Calculated properties

| formula | space group | system | functional | calculated direct band gap [eV] | experiment |
|---|---|---|---|---|---|
| Rb2Li2CaZnSe4 | No. 21 | - | evGW0@PBEsol | 3.974 | - |
| MgCdPb2As4 | No. 82 | same cell size and shape as MgCdPb2P4 | hybrid DFT (HSE06) | 0.365 | - |
| RbCd4P2Sb | No. 166 | same cell size and shape as RbCd4P2As | r2SCAN+rVV10 | 0.332 | - |
| anatase TiO2 | I41/amd | +1.6% biaxial strain in the (001) plane | hybrid DFT (HSE06) | 3.812 | unstrained TiO2 (anatase, I41/amd): smallest direct gap 3.5 eV |
| CsRb2Ir3S6 | No. 8 | biaxial ε_∥ = +1%, (001) plane | optB86b-vdW | 1.353 | - |
| CsRbAu2O4 | No. 38 | at a pressure of 2 GPa | DFT (r2SCAN) | 2.257 | - |
| CaAg2GeS4 | No. 23 | - | AM05 | 0.334 | - |
| In5Ga2As3Sb4 | No. 160 | - | LC-ωPBE | 3.128 | - |
| Hf2N2Se | No. 164 | - | AM05 | 1.785 | - |
| Rb2PtS2 | No. 71 | same cell size and shape as K2PtS2 | r2SCAN+SOC | 2.193 | - |
| K2Cs2SSe | No. 99 | - | DFT (r2SCAN) | 2.303 | - |
| ordered MgSe0.5Te0.5 | No. 123 | - | vdW-DF2 | 0.772 | - |